HSE06 run on Al2O3-on-Al0.25Ga0.75N heterostructure with (0001) substrate orientation, Al atom (bonded to 4 O at 1.77 to 1.90 Å and 1 F at 1.96 Å; bonded to the added F; 1.8 Å into the amorphous Al2O3 from the interface at the Ga face (0001) of Al0.25Ga0.75N) at a Ga dangling bond (backed by three N) with added F (charge 0; 0.2 Å into the Al0.25Ga0.75N from the interface at the Ga face (0001) of Al0.25Ga0.75N) in a stack (remark: one small model of the interface; the glass has partly ordered) finished: IAO atomic charge of aluminum in the electronic ground state = 1.34 e